| Formula | Space group | Case | Method | Result |
|---|---|---|---|---|
| HfPd6Cd | P4/mmm | on the lattice of HfPd6In | DFT (PBEsol) | lowest optical phonon at the zone centre (negative if imaginary) 94.20 cm⁻¹ |
| monoclinic MgCd2ZnSSe3 | Pm, No. 6 | - | PET-OMAD-S (machine-learned potential) | lowest optical phonon at the zone centre (negative if imaginary) 30.50 cm⁻¹ |
| Ge5Si2C | Cmm2 | at 12 GPa | PET-OMat-S (machine-learned potential) | lowest optical phonon at the zone centre (negative if imaginary) 75.64 cm⁻¹ |
| cubic KRbHgTe | F-43m, No. 216 | - | WC | lowest optical phonon at the zone centre (negative if imaginary) 35.76 cm⁻¹ |
| tetragonal Ti4CuGa | I422, No. 97 | - | DFT (PBEsol) | lowest optical phonon at the zone centre (negative if imaginary) 116.4 cm⁻¹ |
| tetragonal TiSi3C4 | P-4m2, No. 115 | - | DFT (r2SCAN) | lowest optical phonon at the zone centre (negative if imaginary) 188.7 cm⁻¹; mean electronic relative permittivity 8.864; long-wavelength refractive index (mean over directions) 2.977 |
| BaCd5 | P6/mmm | - | hybrid DFT (HSE06) | lowest optical phonon at the zone centre (negative if imaginary) 44.15 cm⁻¹ |
| cubic CdRhNiIn | F-43m, No. 216 | - | HISS | lowest optical phonon at the zone centre (negative if imaginary) 138.3 cm⁻¹ |